First-principles data

1. wurtzite GaN (space group P6<sub>3</sub>mc), substitutional mercury on the gallium site, charge 0, spin 1/2, about Cs symmetry, nucleus: Ga with 4 N at 1.94 to 1.95 Å, 1.95 Å from the atom with the most spin: r2SCAN on HSE06 geometries ⁶⁹Ga quadrupole coupling constant 11.1 MHz, integrated spin magnetization in the atom's Voronoi volume -0.003 electrons
2. β-Ga<sub>2</sub>O<sub>3</sub> (space group C2/m), complex formed by substitutional calcium on the gallium site and substitutional titanium on the gallium site, charge +1, spin 1/2, on the Ga site with 6 O at a mean 2.00 Å and the Ga site with 6 O at a mean 2.00 Å, about C1 symmetry, nucleus: Ga with 6 O at 1.94 to 2.08 Å, 4.39 Å from the atom with the most spin: DFT-HSE06 ⁶⁹Ga quadrupole coupling constant 12.4 MHz, nuclear quadrupole coupling asymmetry η 0.26, integrated spin magnetization in the atom's Voronoi volume 0.000 electrons, d-orbital spin population in the atom's PAW sphere 0.001 electrons